Formula, Space group, System, Theory, Result
Sc3GaN, Cmcm, -, r²SCAN, electric field gradient Vzz at Ga 10.4 ×10²¹ V/m²; gallium electric field gradient (EFG) asymmetry parameter 0.34; Ga NQCC (absolute value) 43.2 MHz; Ga NQR frequency ν_NQR (highest line) 22.0 MHz; electric field gradient Vzz at N -0.28 ×10²¹ V/m²; nitrogen electric field gradient (EFG) asymmetry parameter 0.73
Mo8 Sc1 Zr3, R3m, -, r²SCAN, ε1 at 633 nm -1.8; absorptive part ε2 of the complex permittivity for 633 nm light 40
Ga7 Ir4 La3, C2/m, -, r²SCAN, ε2^inter(0.5 eV) 84; ε2^inter(0.75 eV) 55; ε2^inter(1 eV) 38; ε2^inter(1.25 eV) 31; ε2^inter(1.5 eV) 28; ε2^inter(2 eV) 21
MgRuIr2Ga4, R-3m, 99Ru Mössbauer spectrum, r²SCAN, Ru isomer shift relative to Ru metal -0.75 mm/s; Ru Mössbauer quadrupole coupling constant e²qQ -0.08 mm/s; electric field gradient Vzz at Ru -1.08 ×10²¹ V/m²; ruthenium electric field gradient (EFG) asymmetry parameter 0.00
Fe1 Ge3 La1, I4mm, -, r²SCAN, saturation magnetisation μ_0M_s 0.14 T; electron spin polarisation at εF 6 %
Ga1 N1 V2, R3̄m, -, r²SCAN, unscreened Drude plasma energy 3.07 eV; smallest principal Drude plasma energy ħω_p 1.50 eV; lowest plasmon energy ħω_pl 16.79 eV; −Re(ε)/Im(ε) at a wavelength of 633 nm 0.10; solar energy absorption of an opaque layer 43 %; visible light transmittance of a 10 nm film 26 %
In2 Sr2 Zn15, R3̄m, -, r²SCAN, Zn 3d orbital occupancy per atom 10; DOS-weighted average of E − EF over occupied Zn 3d states -7.71 eV; In 5s orbital occupancy per atom 1.5; DOS-weighted average of E − EF over occupied In 5s states -6.11 eV; In 5p orbital occupancy per atom 3.3; DOS-weighted average of E − EF over occupied In 5p states -3.66 eV
Cr1 Ir1 Se4, P2₁/c, -, r²SCAN, m(Cr) 2.47 Bohr magnetons; m(Ir) -0.16 Bohr magnetons